Calculated properties

Zn4CdS5 (space group I-4m2) by PET-OMAD-S (machine-learned potential) → bulk modulus 72 GPa
cubic Y3ScAg4 (space group Im-3m) by PBEsol → bulk modulus 79 GPa
Hf2Ta2CN3 (space group Cmmm) by PBEsol → bulk modulus 300 GPa
cubic Li2MgZn (space group Fm-3m) by PBEsol → bulk modulus 32 GPa
tetragonal MnFe2Al3 (space group P4/mmm) by PBEsol → bulk modulus 175 GPa
monoclinic Mg4Se3Te (space group Cm) by MACE-MPA-0 (machine-learned potential) → bulk modulus 43 GPa
cubic CsRbS (space group F-43m) by PBEsol → bulk modulus 17 GPa
monoclinic In2AlGaN2Sb2 (space group Pm) by HSE06 → bulk modulus 48 GPa